amorphous indium gallium oxide with an atomic In:Ga ratio of 1:5, O atom (bonded to 1 In and 2 Ga; 2.83 Å from the defect) at interstitial H (charge -1; as a hydroxyl; nearest metals Ga at 2.5 Å, Ga at 2.5 Å, Ga at 2.6 Å, Ga at 2.6 Å and Ga at 2.9 Å) by DFT-r2SCAN (remark: such values missed their lab check; a learned potential made the glass; metals trap two of the electrons, and in HSE06 such forms are almost never as stable as charge +1; includes a lasting rearrangement of the glass) -> ¹⁷O C_Q 5.58 MHz, asymmetry parameter η of the electric field gradient tensor 0.42
amorphous InGaZnO4 surface model (OH coverage = 6.9 nm⁻²), loss peak (mostly the O-H stretch of weakly hydrogen-bonded OH bonded to two Zn) in the infrared difference spectrum (after less before, reacting groups only, field normal to the surface, 20 cm-1 line width) of the step O-SiH3* + H2O → O-SiH2(OH)* + H2 (earlier: SiH3(NiPr2) binds at O-H and loses NiPr2 as HNiPr2), 1.2 nm² cell by r2SCAN+rVV10 (remark: not checked against measurements; one small patch, and a learned potential made the glass; the product may have lower forms) -> IR band strength lost per cell, taken as that of one line with the same peak amplitude 15 km/mol
SrF2 in Fm-3m, fluorite-type structure, in shear on (111) along [11-2], other stresses relaxed by RPBE (remark: past the first instability in r2SCAN) -> true shear stress at a shear strain of 24.5% 5.57 GPa, true shear stress at a shear strain of 25.4% 5.50 GPa, true shear stress at a shear strain of 26.2% 5.33 GPa, true shear stress at a shear strain of 28% 4.75 GPa
Si in Fd-3m, cubic, interstitial Si at the Frank partial of vacancy type, Burgers vector 1/3⟨111⟩, line along ⟨110⟩, fault plane (111), core structure: 5/7 ring, with every atom fourfold, one defect per 15.4 Å of line by HSE06 on r2SCAN geometries (remark: the same calculation in r2SCAN missed its lab check; may include the metastable core's own relaxation) -> binding energy to the dislocation (positive = attractive) for a mid-gap Fermi level, charge state 0 at the core and +2 in the bulk 2.82 eV, defect–dislocation interaction energy at defect charge q = 0, with attraction counted as positive 3.12 eV
reaction Hf(NH2)CpCl2* → Hf(NH2)CpCl* + Cl* on Hf/N-terminated HfN(100) by harmonic transition-state theory on r2SCAN+rVV10//rev-vdW-DF2 (remark: the same calculation in rev-vdW-DF2 missed its lab check on barriers) -> log10 of the rate constant of the forward reaction in s⁻¹ at 200 °C 9.4, log10 of the rate constant of the forward reaction in s⁻¹ at 300 °C 10.0, log10 of the rate constant of the forward reaction in s⁻¹ at 400 °C 10.4
H-Ge(111) surface with each top Ge atom singly terminated, etch step (*Ge)SiH2Cl + HCl(g) → *GeH + SiH2Cl2(g) (HCl breaking the last Si-Ge back bond), 1.25 nm² cell by r2SCAN+rVV10 -> Si-Cl distance at the transition state (a bond that the reaction forms) 2.72 Å, Ge-H distance at the transition state (a bond that the reaction forms) 1.81 Å, scissile Cl–H bond length in the transition structure 1.84 Å, scissile Si–Ge bond length in the transition structure 2.70 Å, lower limit for the imaginary reaction-coordinate frequency of the activated complex 527 1/cm
hydroxylated monoclinic-phase HfO2(-111) at 2.3 terminal plus 2.3 bridging OH per nm², reaction O-H* + SnCl4 → O-SnCl3* + HCl (first ligand exchange), 1.31 nm² cell by rev-vdW-DF2//r2SCAN+rVV10 (remark: r2SCAN+rVV10 missed its lab check on barriers; a lower path may exist) -> activation energy from the adsorbed state 1.12 eV, transition-state energy relative to the separated reactants -0.59 eV, reverse barrier from an intermediate 1.24 eV, overall kinetic barrier (largest E_later − E_earlier over all pairs of states, counting desorption) 1.26 eV
self-trapped holes (a peroxide at charge +2) in amorphous Ga-Zn oxide (Ga:Zn = 1:2), charge +2, as a peroxide ion, with O bonded to Ga at 1.99 Å, Zn at 2.01 Å, and O bonded to Zn at 2.05 Å, Zn at 2.18 Å, Zn at 2.19 Å by DFT-r2SCAN (remark: a learned potential made the glass; the holes would rather be in the valence band) -> O–O bond length 1.487 Å, highest defect-mode frequency in the harmonic, fixed-host approximation 835 1/cm, average Bader charge of those O atoms -0.71 e
interstitial H near the Ge(111)/GeO2 interface, 1.2 Å into the amorphous GeO2 from interface 1, bonded to 1 O at charge +1, bonded to 1 O at charge -1 by TASK (remark: one site in one model; the H stays a proton, with its electrons on the stack's own atoms; the same calculation in HSE06 missed its lab check) -> ε(+1/-1) − E_VBM, Ge 0.30 eV
the reaction SiHCl3* → SiCl3* + H* on Ni/Si-terminated NiSi(111) precovered with 1.9 Me-amd per nm², 1.54 nm² cell, Me-amd: N,N'-dimethylacetamidinate by harmonic transition-state theory on rev-vdW-DF2 (remark: this method missed its lab check on clean surfaces' barriers; the layer rearranges into a higher form than its reference, and a lower one may exist; the search may have missed a lower arrangement of the layer; any barrier to entering the layer is left out; may be too fast, as any rise to the separated fragments isn't counted) -> log10(sr) at 300 °C, with sr the reactive sticking coefficient without blocking by the layer -3.3
adsorbate-free Co(0001), band of the N-H stretch of NH bonded to C and two Co (one mode per cell) at the reacting site after the step aniline → NHPh* + H* (aniline dissociates at a bond to H), 0.8 nm² cell by r2SCAN+rVV10 (remark: the product may have lower forms) -> mean bond distance of the stretching bonds 1.023 Å, bond-parallel Cartesian force constant k∥ between the two bonded atoms 37.5 eV/Å²
an extra Pt atom in amorphous HfO2, charge +3, mean over cells' lowest sites by DFT-r2SCAN (remark: a learned potential made the glass) -> Bader charge of Pt 1.08 e, net magnetic moment (spin) 1 Bohr magnetons